{"formula": "In3P2As", "sg": "I-4m2", "xc": "DFT-PBEsol", "heat of formation [eV/atom]": -0.19}
{"formula": "NbHfSi", "sg": "No. 156", "xc": "DFT-PBE", "heat of formation [eV/atom]": -0.15}
{"formula": "Hg2Pd", "sg": "No. 123", "xc": "DFT-PBEsol", "heat of formation [eV/atom]": -0.18}
{"formula": "InAl3P4", "sg": "No. 215", "xc": "DFT-PBEsol", "heat of formation [eV/atom]": -0.48}
{"formula": "Rb3CsH4", "sg": "No. 221", "xc": "PBE+D4", "heat of formation [eV/atom]": -0.25}
{"formula": "Ti3CdC", "sg": "Pm-3m", "xc": "DFT (LDA)", "heat of formation [eV/atom]": -0.53}
{"formula": "HfNbCN", "sg": "No. 123", "xc": "PET-OMat-S (machine-learned potential)", "heat of formation [eV/atom]": -1.14}
{"formula": "MgAgAs-type SnAuSc", "xc": "SCAN", "remark": "doubtful: it includes the strain energy of another functional's geometry", "heat of formation [eV/atom]": -1.06}
{"formula": "InAlLa6N2", "sg": "No. 225", "xc": "rSCAN", "remark": "doubtful: it includes the strain energy of another functional's geometry", "heat of formation [eV/atom]": -0.98}
{"formula": "Zn3MgTe4", "sg": "No. 121", "xc": "DFT-PBEsol", "heat of formation [eV/atom]": -0.49}
{"formula": "AlTiN2", "sg": "No. 115", "xc": "DFT-PBEsol", "heat of formation [eV/atom]": -1.31}
{"formula": "TiLu3N4", "sg": "No. 221", "xc": "PW91", "remark": "doubtful: it includes the strain energy of another functional's geometry", "heat of formation [eV/atom]": -1.94}
{"formula": "AlHf3B8", "sg": "No. 191", "xc": "optB88-vdW", "remark": "doubtful: it includes the strain energy of another functional's geometry", "heat of formation [eV/atom]": -0.73}
{"formula": "Al2IrLi", "sg": "No. 225", "xc": "DFT-PBEsol", "heat of formation [eV/atom]": -0.72}
{"formula": "HgCdSe2", "sg": "No. 156", "xc": "DFT-PBE", "heat of formation [eV/atom]": -0.43}
{"formula": "NbSiC", "sg": "No. 129", "xc": "DFT-PBEsol", "heat of formation [eV/atom]": -0.16}